Simulation summary

Q: What does GW (G0W0 from PBE) give for zincblende beryllium telluride (P = 2 GPa)?
A: The theoretical electronic band gap is 2.74 eV.
In experiments on BeTe (zinc blende, F-43m) at ambient pressure, the band gap is 2.8 eV (300 K, indirect, optical reflection).

Q: What does SCAN give for hexagonal InGaO3 (P6_3/mmc, no. 194)?
A: The theoretical electronic band gap is 2.07 eV.
In the lab, InGaO3 (β-Ga2O3 type, C2/m) shows a band gap of 3.3 eV (approximate).

Q: What does r2SCAN give for VMoN2 (Pmm2, no. 25)?
A: The theoretical electronic band gap is 0.00 eV.

Q: What does GLLB-SC give for AlBP2 (P-4m2, no. 115)?
A: The theoretical electronic band gap is 1.20 eV.

Task: estimate the LDA result for Li3In2 (R-3m, no. 166).
Answer: theoretical electronic band gap 0.00 eV

Q: What does PBE give for rubidium auride oxide (Pm-3m, no. 221) (at the lattice parameters of K3AuO)?
A: The theoretical electronic band gap is 0.00 eV.

Q: What does PBEsol give for Rb2PtSe2 (Immm, no. 71)?
A: The theoretical electronic band gap is 0.90 eV.

Task: estimate the HSEsol result for germanium carbide (R-3m, no. 166) (uniaxial strain ∥ [1-100]: +1%).
Answer: theoretical electronic band gap 1.07 eV